Simulation summary

According to SevenNet-l3i5 (machine-learned potential), TiTaN2 (P3m1) has a lowest Γ-point phonon frequency excluding acoustic modes (imaginary reported as negative) of 112.7 cm-1.
At the MACE-MPA-0 (machine-learned potential) level, tetragonal KLaSn2O6 (No. 123) shows a lowest Γ-point phonon frequency excluding acoustic modes (imaginary reported as negative) of 48.64 cm-1.
At the PET-OMat-S (machine-learned potential) level, trigonal Ru3Co6Cu5 (No. 156) shows a lowest Γ-point phonon frequency excluding acoustic modes (imaginary reported as negative) of 27.06 cm-1.
According to PBEsol, rhombohedral In7PAs6 (No. 146) has a lowest Γ-point phonon frequency excluding acoustic modes (imaginary reported as negative) of 54.78 cm-1.
At the PBE level, orthorhombic CuBiSCl2 (No. 63) shows a lowest Γ-point phonon frequency excluding acoustic modes (imaginary reported as negative) of -30.36 cm-1.
At the MACE-MPA-0 (machine-learned potential) level, tetragonal Sr2SnPbO6 (No. 123) shows a lowest Γ-point phonon frequency excluding acoustic modes (imaginary reported as negative) of -79.37 cm-1.
At the r²SCAN level, In2GaP3 (I-4m2) shows a lowest Γ-point phonon frequency excluding acoustic modes (imaginary reported as negative) of 66.76 cm-1.
At the PBEsol level, a free-standing 2D crystal of WSSe (+2% uniaxial strain in its plane, at right angles to a shortest lattice vector) shows a lowest Γ-point phonon frequency excluding acoustic modes (imaginary reported as negative) of 109.4 cm-1.